When Tl3AsO4 [P63] is calculated with DFT (LDA) (remark: doubtful: it includes the strain energy of another functional's geometry), the formation energy per atom is -1.11 eV atom⁻¹. When BaRu2O6 [P-31m] is calculated with SevenNet-l3i5 (machine-learned potential), the formation energy per atom is -1.44 eV atom⁻¹. We ran PET-OMat-S (machine-learned potential) on ZnCuAgSiTe$_{4}$ [I-4] and found that its formation energy per atom is -0.17 eV atom⁻¹. We ran PET-OMAD-S (machine-learned potential) on RuNbTaN$_{3}$ [Amm2] and found that its formation energy per atom is -0.70 eV atom⁻¹. We ran hybrid DFT (HSE06) on ordered Ba$_{0.5}$Ca$_{0.5}$Se$_{3}$ [Amm2] and found that its formation energy per atom is -1.01 eV atom⁻¹. We ran DFT (LDA) on Hf$_{3}$Te$_{2}$ [I4/mmm] and found that its formation energy per atom is -0.64 eV atom⁻¹. We ran DFT-PBEsol on Al4SnSiTe2 [I-4] and found that its formation energy per atom is -0.07 eV atom⁻¹. When Sr2AlNbO6 [I4/m] is calculated with DFT (r2SCAN) (remark: doubtful), the formation energy per atom is -3.35 eV atom⁻¹. We ran N12 on Ti$_{2}$TaHfN$_{4}$ [I4/mmm] and found that its formation energy per atom is -1.47 eV atom⁻¹. When AgCoS2 [C2/m] is calculated with DFT-PBEsol (remark: doubtful: it relaxed to a cell whose proportions differ from the given one's by over 8%), the formation energy per atom is -0.39 eV atom⁻¹. When GaAuLaCa [F-43m] is calculated with DFT (r2SCAN), the formation energy per atom is -0.72 eV atom⁻¹. When A15 AlMo$_{3}$ is calculated with DFT (r2SCAN), the formation energy per atom is -0.26 eV atom⁻¹. We ran DFT (LDA) on ordered SnS$_{1.75}$Se$_{0.25}$ [R3m] (remark: doubtful: it includes the strain energy of another functional's geometry) and found that its formation energy per atom is -0.48 eV atom⁻¹. We ran RPA@r2SCAN on InPCl$_{6}$ [P312] and found that its formation energy per atom is -0.85 eV atom⁻¹. We ran PET-MAD-S 1.6 (machine-learned potential) on Mo7Ir [Pm-3] and found that its formation energy per atom is 0.00 eV atom⁻¹. We ran WC on AlIn2GaO6 [P-6m2] (remark: doubtful: it includes the strain energy of another functional's geometry) and found that its formation energy per atom is -2.04 eV atom⁻¹.